compound  symmetry  case  theory  remark  energy of formation [eV]
GaAlNAs  R3m, No. 160  As_N^0, 28-atom cell, from the pure elements  LDA  doubtful: it includes the strain energy of another functional's geometry  0.02
InGa5N6  R3  neutral Ga vacancy (site 2 of 3), 24-atom cell, from the pure elements  LDA  doubtful: it includes the strain energy of another functional's geometry  8.23
HgZn2SeTe2  P3m1, No. 156  V_Te^0 (next to 3 Hg and 1 Zn), 24-atom cell, from the pure elements  PBE  doubtful: it includes the strain energy of another functional's geometry  0.43
WMoSi4  Cmmm  neutral Si-on-Mo antisite, 36-atom cell, from the pure elements  revPBE  doubtful: it includes the strain energy of another functional's geometry  5.18
TaNbCo4  F-43m  neutral Ta vacancy, 24-atom cell, from the pure elements  MACE-MPA-0 (machine-learned potential)  -  2.60
ordered In0.5Ga0.5P  P3m1, No. 156  In_P^0 (next to 3 Ga and 1 In), 36-atom cell, from the pure elements  PET-OMat-S+D3(BJ) (machine-learned potential)  -  2.49
GeBiSbTe4  -  neutral Te vacancy (next to 3 Ge) in a sheet, 28-atom cell, from the pure elements  PBEsol  -  1.81
ScAlCS  Pmm2, No. 25  V_Sc^0, 32-atom cell, from the pure elements  PET-OMat-S (machine-learned potential)  -  5.79
platinum diselenide (PtSe2)  -  V_Pt^0 in a sheet, 36-atom cell, Se-rich  PET-MAD-S 1.6 (machine-learned potential)  -  2.38
In3GaAl2N6  Cm  neutral In vacancy (site 1 of 3), 36-atom cell, from the pure elements  PBE  -  5.88
Cs2AgInBr3Cl3  Fmm2, No. 42  V_Cl^0 (4-fold site), 30-atom cell, from the pure elements  r2SCAN  -  2.67
GaAlP2  P-4m2  neutral Al-on-Ga antisite, 32-atom cell, from the pure elements  PBEsol  -  -0.35
C54-titanium disilicide  -  V_Ti^0, 36-atom cell, Si-rich  SevenNet-0 (machine-learned potential)  -  1.14
HfZr2CN2  P-3m1, No. 164  N_C^0, 24-atom cell, from the pure elements  PBE  doubtful: it includes the strain energy of another functional's geometry  -1.61
ordered AlSe0.5S0.5  -  V_S^0 in a sheet, 36-atom cell, from the pure elements  PBEsol  -  3.63
RbBiTe2  P6_3/mmc, No. 194  Rb_i^0, 32-atom cell, from the pure elements  PET-MAD-S 1.6 (machine-learned potential)  -  0.22